DFT results

When YRu2 in P63/mmc is calculated with r²SCAN, the hydrostatic bulk modulus is 176 GPa.